First-principles data

We ran DFT (PBEsol) on the ordered Hf₀.₅Ti₀.₅Si₂(010) surface (Amm2, #38) (thickness t = 7.2 Å) and found that its avg. NN distance rNN is 2.486 Å, its separation of the film's two opposite outermost atomic planes is 5.952 Å and its closest atom–atom distance is 2.374 Å.
We ran DFT (PBE) on the (110) surface of ScVSi4 (F222) (6.3 Å film) and found that its avg. NN distance rNN is 2.465 Å, its separation of the film's two opposite outermost atomic planes is 5.367 Å and its closest atom–atom distance is 2.392 Å.
We ran DFT (PBEsol) on a (100) thin film of CaCO (~9 Å thick, outermost C replaced by B) and found that its avg. NN distance rNN is 1.650 Å, its thickness excluding van der Waals radii is 8.155 Å and its minimum distance d_min from a substitution site to any atom in the rest of the slab is 1.266 Å.
We ran DFT (PBEsol) on a (110) thin film of AgSc (~7 Å thick, outermost Sc replaced by Zn) and found that its avg. NN distance rNN is 2.732 Å, its thickness excluding van der Waals radii is 4.491 Å and its minimum distance d_min from a substitution site to any atom in the rest of the slab is 2.653 Å.
We ran DFT (PBEsol) on the ordered Sc₀.₆In₀.₂Al₀.₂N(110) surface (I4mm, #107) (thickness t = 6.7 Å) and found that its avg. NN distance rNN is 2.112 Å, its separation of the film's two opposite outermost atomic planes is 4.670 Å and its closest atom–atom distance is 1.930 Å.
When the (100) surface of HfTiO4 (P21) (9.7 Å film) is calculated with DFT (PBEsol), the avg. NN distance rNN is 1.946 Å, the separation of the film's two opposite outermost atomic planes is 9.079 Å and the closest atom–atom distance is 1.780 Å.
We ran r2SCAN meta-GGA on the (110) surface of RuAl2 (I4/mmm) (17.8 Å film) and found that its avg. NN distance rNN is 2.554 Å, its separation of the film's two opposite outermost atomic planes is 15.54 Å and its closest atom–atom distance is 2.501 Å.
When a sheet of TaMoSe4 (Cm) (2 layers) is calculated with r²SCAN+rVV10, the avg. NN distance rNN is 2.551 Å, the thickness excluding van der Waals radii is 9.757 Å and the average spacing between adjacent layers is 6.414 Å.